compound  system  functional  remark  result
gaseous PdCp(allyl)  name: (allyl)(cyclopentadienyl)palladium  G0W0@ωB97X-D3(BJ)//ωB97X-D3(BJ)  not checked against measurements  electron binding energy of occupied level 19, numbered downward from the highest with degenerate levels taken together 22.0 eV; electron binding energy of occupied level 20, numbered downward from the highest with degenerate levels taken together 25.4 eV; electron binding energy of occupied level 21, numbered downward from the highest with degenerate levels taken together 26.5 eV
gaseous Si(NEt2)  name: (diethylamido)silicon  G0W0@ωB97X-D3(BJ)//ωB97X-D3(BJ)  not checked against measurements  electron binding energy of occupied level 19, numbered downward from the highest with degenerate levels taken together 28.0 eV